First-principles data

We ran TPSS on HgZnSe2 (mercury zinc selenide) [P3m1] (+0.8% biaxial strain in the (10-10) plane) and found that its computed bandgap is 0.00 eV.

We ran LDA on FeB-type titanium monosilicide [Pnma] (-2% uniaxial strain along [100]) and found that its computed bandgap is 0.00 eV. Experiment gives unstrained TiSi (Pnma) a band gap of 0 eV (metallic, no gap).

We ran HSE06@PBE on Ge6 Si5 Sn1 [C2] (+3% uniaxial strain along [010], other dimensions held) and found that its computed bandgap is 0.88 eV.

When In2Ga3Al3N8 (indium gallium aluminum nitride) [Pm] (Pm order with 53% unlike pairs) is calculated with HSE06@PBE, the computed bandgap is 2.23 eV.